According to r2SCAN, monoclinic GeO2 (germania) in No. 15 has a ⟨V_Bader⟩(Ge) of 7.7 Å³ and a ⟨V_Bader⟩(O) of 18.2 Å³.
According to r2SCAN, Sc2HfRu3 in P-3m1 has a ⟨V_Bader⟩(Sc) of 9.9 Å³, a ⟨V_Bader⟩(Hf) of 13.2 Å³ and a ⟨V_Bader⟩(Ru) of 21.8 Å³.
According to r2SCAN, tetragonal AlZn2Hf3 in No. 123 has a ⟨V_Bader⟩(Hf) of 17.1 Å³, a ⟨V_Bader⟩(Zn) of 18.6 Å³ and a ⟨V_Bader⟩(Al) of 19.4 Å³.
According to r²SCAN+U+rVV10, monoclinic CrH2Cl6 in No. 15 has a ⟨V_Bader⟩(Cr) of 8.5 Å³, a ⟨V_Bader⟩(H) of 3.9 Å³ and a ⟨V_Bader⟩(Cl) of 28.8 Å³.
At the r²SCAN+U+rVV10 level, hexagonal Mo2Cs3I9 in No. 194 shows a ⟨V_Bader⟩(Cs) of 40.2 Å³, a ⟨V_Bader⟩(Mo) of 16.8 Å³ and a ⟨V_Bader⟩(I) of 47.5 Å³.
At the r²SCAN+rVV10 level, monoclinic C14H8Cu2N14 in No. 14 shows a ⟨V_Bader⟩(Cu) of 10.0 Å³, a ⟨V_Bader⟩(C) of 8.1 Å³, a ⟨V_Bader⟩(N) of 17.7 Å³ and a ⟨V_Bader⟩(H) of 6.3 Å³.
At the r²SCAN+rVV10 level, monoclinic PuMgK2Se4 in No. 10 shows a ⟨V_Bader⟩(K) of 21.2 Å³, a ⟨V_Bader⟩(Mg) of 6.5 Å³, a ⟨V_Bader⟩(Pu) of 20.0 Å³ and a ⟨V_Bader⟩(Se) of 37.9 Å³.
According to r²SCAN+rVV10, C7H12O10PbS in P-1 has a ⟨V_Bader⟩(Pb) of 21.0 Å³, a ⟨V_Bader⟩(H) of 2.9 Å³, a ⟨V_Bader⟩(C) of 9.0 Å³, a ⟨V_Bader⟩(O) of 16.5 Å³ and a ⟨V_Bader⟩(S) of 5.1 Å³.
At the r2SCAN level, antiperovskite TlSc3C shows a ⟨V_Bader⟩(Sc) of 11.7 Å³, a ⟨V_Bader⟩(Tl) of 40.4 Å³ and a ⟨V_Bader⟩(C) of 18.0 Å³.
At the r2SCAN level, cubic Zr2NiS4 in No. 227 shows a ⟨V_Bader⟩(Ni) of 13.4 Å³, a ⟨V_Bader⟩(Zr) of 12.8 Å³ and a ⟨V_Bader⟩(S) of 24.3 Å³.
At the r2SCAN level, rhombohedral Mg2Y3 in No. 167 shows a ⟨V_Bader⟩(Y) of 26.5 Å³ and a ⟨V_Bader⟩(Mg) of 33.4 Å³.
At the r2SCAN level, rhombohedral In3Y4 in No. 148 shows a ⟨V_Bader⟩(Y) of 19.5 Å³ and a ⟨V_Bader⟩(In) of 38.2 Å³.